Simulation summary

Q: What does DFT (r2SCAN) give for O_i defect in amorphous In-Ga oxide, cation ratio In:Ga = 1:5 (at a site where it rests at charge 0 as a peroxide ion, with O bonded to Ga at 1.88 Å, In at 2.13 Å, and O bonded to Ga at 1.86 Å, Fermi level at the conduction band minimum, against ½O2) (remark: a learned potential made the glass; not checked against measurements, and a related check on crystals missed; a single hole may be bound too weakly; one site in one model)?
A: The formation energy of the defect in the -1 charge state is -0.04 eV.

Task: estimate the rev-vdW-DF2 result for CCOH adsorbed on Ir(211) (remark: this method missed its lab check).
Answer: formation energy w.r.t. CH4(g) + H2O(g) + H2(g) 1.98 eV

Q: What does DD-PBE0 give for one added water molecule (whole or as two hydroxyls) in amorphous In-Zn oxide (In:Zn = 1:5) (at a site beside a void where it rests at charge 0 as two hydroxyls, with O bonded to Zn at 1.94 Å, Zn at 1.98 Å, Zn at 2.30 Å, and O bonded to Zn at 1.97 Å, Zn at 2.16 Å, Zn at 2.22 Å, Fermi level at the conduction band minimum, against water vapour) (remark: a learned potential made the glass; not checked against measurements, and a related check on crystals missed; without dispersion; one site in one model)?
A: The formation energy of the defect in the 0 charge state is -0.67 eV.

Q: What does optB88-vdW//rev-vdW-DF2 give for the Al(CH3CH(CH2)CH3)Cl surface species on Al3Ti(110) cut so that Al forms the outermost layer (remark: the same calculation in rev-vdW-DF2 missed its lab check)?
A: The ΔE_f [Al(s), CH4(g), HCl(g), H2(g) reference] is -0.07 eV.

Task: estimate the rev-vdW-DF2 result for O(ads) on Rh(111) with an existing CO coverage of 5.7 nm⁻² (cell cross-section 1.57 nm^2) (remark: this method missed its lab check on clean surfaces).
Answer: formation energy ΔE_f with respect to gaseous H2O and H2 0.42 eV

Task: estimate the optB88-vdW//rev-vdW-DF2 result for SiBrCH3 adsorbed on Si-terminated NbSi2(10-12) (remark: the same calculation in rev-vdW-DF2 missed its lab check).
Answer: ΔE_f [CH4(g)/SiH4(g)/HBr(g)/H2(g) reference] -1.24 eV

Task: estimate the hybrid DFT (HSE06) result for an interstitially incorporated O2 molecule in amorphous indium-zinc oxide (In:Zn molar ratio of 1:1) (vs. gas-phase O2, Fermi level set to the CB edge, site by a void, relaxed structure for q = 0: triplet O2, zero metal coordination on each O) (remark: a learned potential made the glass; not checked against measurements, and a related check on crystals missed; without dispersion; one site in one model).
Answer: formation energy of the defect in the 0 charge state 0.97 eV, formation energy of the defect in the -1 charge state 0.51 eV and formation energy of the defect in the -2 charge state 0.53 eV

Q: What does rev-vdW-DF2 give for SiHI adsorbed on the (131) surface of C54-phase TiSi2 with mixed Si/Ti termination (lattice parameters a < b < c) (remark: this method missed its lab check)?
A: The formation energy w.r.t. SiH4(g) + HI(g) + H2(g) is -2.60 eV.

Task: estimate the RPBE//rev-vdW-DF2 result for CNH adsorbed on Si-terminated PtSi(011) (axes b < a < c) (remark: the same calculation in rev-vdW-DF2 missed its lab check).
Answer: formation energy w.r.t. CH4(g) + NH3(g) + H2(g) 3.07 eV

Task: estimate the RPBE//rev-vdW-DF2 result for MoO2(CH3)F on Mo(110) (remark: the same calculation in rev-vdW-DF2 missed its lab check).
Answer: formation energy with Mo(s), CH4(g), HF(g), H2O(g) and H2(g) as reference species -1.51 eV

Task: estimate the rev-vdW-DF2 result for CH2C(C)O on Ru(10-11) (remark: this method missed its lab check).
Answer: formation energy w.r.t. CH4(g) + H2O(g) + H2(g) 2.50 eV

Task: estimate the HISS result for the self-trapped-hole peroxide state (q = +2) in amorphous Ga2O3 (on atoms up to a few Å from an O site at the VB top, whose original bonds to Ga measured 1.80, 1.87 and 2.13 Å, Fermi level at the CB bottom, compared with the defect-free film) (remark: a learned potential made the glass; not checked against measurements, and a related check on crystals missed; one site in one model).
Answer: formation energy of the defect in the +2 charge state 6.34 eV

Q: What does r2SCAN+rVV10 give for an S vacancy near the interface of an amorphous HfO2 layer on a WS2 monolayer (1.5 Å into the monolayer WS2 from interface 2, at a site bonded to 3 W, Fermi level at the VBM of monolayer WS2, against orthorhombic S8) (remark: one site in one model; not checked against measurements)?
A: The formation energy, charge state 0 is 3.18 eV, the formation energy, charge state -1 is 4.53 eV and the formation energy, charge state -2 is 6.46 eV.

Task: estimate the RPBE//rev-vdW-DF2 result for adsorbed SiF2CH3 on the Si-terminated (011) surface of MnP-type RhSi (axis convention b < a < c) (remark: the same calculation in rev-vdW-DF2 missed its lab check).
Answer: ΔE_f [CH4(g)/SiH4(g)/HF(g)/H2(g) reference] -2.18 eV

Task: estimate the RPBE//rev-vdW-DF2 result for adsorbed SiOC(CH3)(CHC(CH3)(O)) on Pt(111) (remark: the same calculation in rev-vdW-DF2 missed its lab check; some starts fell apart, so it may be short-lived).
Answer: ΔE_f [CH4(g)/H2O(g)/SiH4(g)/H2(g) reference] 5.17 eV

Task: estimate the hybrid DFT (HSE06) result for interstitial-type H defect near the boundary of non-crystalline Al2O3 on non-crystalline SiO2 (4.9 Å from interface 2 in a-Al2O3, bonded to 1 O for q = +1 and to 2 Al for q = -1, E_F at the VBM of a-Al2O3, relative to H2 molecules) (remark: one site in one model; the H stays a proton, with its electrons on the stack's own atoms; not checked against measurements).
Answer: formation energy, charge state 0 2.13 eV

Q: What does DD-PBE0 give for a substitutional nitrogen impurity (N_O) in amorphous In-Ga-Zn-O of composition In:Ga:Zn = 2:1:3 (oxygen position formerly bound to gallium (1.89 Å) and indium (2.09, 2.19 Å), electron chemical potential at the CBM, atomic references ½N2 and ½O2) (remark: a learned potential made the glass; not checked against measurements, and a related check on crystals missed; a single hole may be bound too weakly; one site in one model; may include the glass's own relaxation)?
A: The formation energy of the defect in the 0 charge state is 4.46 eV.

Task: estimate the RPBE//rev-vdW-DF2 result for cyclo[CH2CHCHCHCH2CHCHCH] adsorbed on Al-terminated θ-CuAl2(001) (remark: the same calculation in rev-vdW-DF2 missed its lab check).
Answer: formation energy ΔE_f with respect to gaseous CH4 and H2 9.77 eV

Task: estimate the rev-vdW-DF2 result for atomic C adsorbed on Ni/Si-terminated NiSi(010) (axes b < a < c) (remark: this method missed its lab check).
Answer: formation energy ΔE_f with respect to gaseous CH4 and H2 1.79 eV

Q: What does r2SCAN+rVV10//rev-vdW-DF2 give for cyclo[CH2CH2CH2CHCHCH] on Si-terminated tetragonal MoSi2(112) (remark: the same calculation in rev-vdW-DF2 missed its lab check)?
A: The formation energy ΔE_f with respect to gaseous CH4 and H2 is 4.93 eV.

Task: estimate the optB88-vdW//rev-vdW-DF2 result for SiFCH3 on the Si-terminated (111) surface of CoSi2 (remark: the same calculation in rev-vdW-DF2 missed its lab check).
Answer: ΔE_f [CH4(g)/SiH4(g)/HF(g)/H2(g) reference] -1.77 eV

Q: What does rev-vdW-DF2 give for SiHN(C(CH3)(NCH3))(CH3) adsorbed on Co(0001) (remark: this method missed its lab check)?
A: The ΔE_f [CH4(g)/NH3(g)/SiH4(g)/H2(g) reference] is 2.20 eV.

Q: What does rev-vdW-DF2 give for SiCl adsorbed on Si/Ti-terminated Ti5Si3(0001) (remark: this method missed its lab check; the program warned about an electronic state)?
A: The formation energy w.r.t. SiH4(g) + HCl(g) + H2(g) is -1.83 eV.

Q: What does rev-vdW-DF2 give for SiHBr adsorbed on Si-terminated ZrSi2(021) (axes c < a < b) (remark: this method missed its lab check)?
A: The formation energy w.r.t. SiH4(g) + HBr(g) + H2(g) is -1.70 eV.

Task: estimate the DFT (r2SCAN) result for a near-interface Si vacancy in a pseudomorphic Si0.5Ge0.5/Si(001) heterostructure (0.7 Å into the Si from interface 1, at a site bonded to 1 Ge + 3 Si, Fermi level at the VBM of Si0.5Ge0.5, against Si) (remark: one site in one model; a nearby site is lower; a lower state of another sort isn't counted; not checked against measurements).
Answer: formation energy, charge state 0 3.64 eV

Q: What does HISS give for interstitial O in amorphous In-Ga-Zn oxide (In:Ga:Zn = 10:1:1) (at a site where it rests at charge 0 as a peroxide ion, with O bonded to Zn at 2.00 Å, In at 2.14 Å, and O bonded to In at 2.17 Å, In at 2.41 Å, Fermi level at the conduction band minimum, against ½O2) (remark: a learned potential made the glass; not checked against measurements, and a related check on crystals missed; a single hole may be bound too weakly; one site in one model; a lower form of another sort isn't counted)?
A: The formation energy of the defect in the -1 charge state is -0.12 eV.

Task: estimate the DFT (r2SCAN) result for an O vacancy near the interface of amorphous Al2O3 on amorphous In3GaZn2O8 (2.3 Å into the amorphous In3GaZn2O8 from interface 1, at a site bonded to 2 Ga + 1 Zn, Fermi level at the VBM of amorphous In3GaZn2O8, against O2 molecules) (remark: one site in one model; not converged with the cell's size; not checked against measurements).
Answer: formation energy, charge state +1 2.72 eV

Q: What does DFT (r2SCAN) give for the neutral point defect V_C in ZrC (zirconium monocarbide) (Fm-3m) (chemical potentials bounded by the elemental phases or spontaneous vacancy formation, competing compounds not considered) (remark: not checked against measurements)?
A: The E_f (Zr-rich) is 0.00 eV and the E_f (C-rich) is 1.14 eV.

Task: estimate the HSE06 (relaxed in HSE06) result for N on O's site in amorphous In-Ga-Zn oxide (In:Ga:Zn = 2:1:2) (at an O site originally bonded to Ga at 1.94 Å, Zn at 1.98 Å, Zn at 1.99 Å, In at 2.22 Å, Fermi level at the conduction band minimum, against ½N2 and ½O2) (remark: a learned potential made the glass; not checked against measurements, and a related check on crystals missed; one site in one model; includes a lasting rearrangement of the glass).
Answer: formation energy of the defect in the +1 charge state 5.44 eV and formation energy of the defect in the 0 charge state 4.92 eV

Q: What does optB88-vdW//rev-vdW-DF2 give for AlBrCl on the Al-terminated (110) surface of Al3Ta (remark: the same calculation in rev-vdW-DF2 missed its lab check)?
A: The ΔE_f [Al(s), HBr(g), HCl(g), H2(g) reference] is -3.46 eV.

Task: estimate the hybrid DFT (HSE06) result for a substitutional fluorine impurity (F_O) in amorphous In-Ga-Zn-O of composition In:Ga:Zn = 1:3:2 (mean over sites, Fermi level at the conduction band minimum, against ½F2 and ½O2) (remark: a learned potential made the glass; not checked against measurements).
Answer: formation energy of the defect in the +1 charge state -0.19 eV

Q: What does optB88-vdW//rev-vdW-DF2 give for adsorbed COH on the Al-terminated γ-TiAl(110) surface (remark: the same calculation in rev-vdW-DF2 missed its lab check)?
A: The formation energy w.r.t. CH4(g) + H2O(g) + H2(g) is 1.45 eV.